HSE06 gives Cu₄Y₃Si₂ in C2/m, #12 (remark: doubtful: it includes the strain energy of another functional's geometry) an enthalpy of formation of -0.56 eV atom⁻¹.
PBEsol predicts that Ir₃V₂Mg in P4/mmm, #123 has an enthalpy of formation of -0.45 eV atom⁻¹.
MS-B86bl gives TiPdAl in P63/mmc (remark: doubtful: it includes the strain energy of another functional's geometry) an enthalpy of formation of -0.74 eV atom⁻¹.
PBEsol predicts that LuYS₃ in Cmcm, #63 has an enthalpy of formation of -2.12 eV atom⁻¹.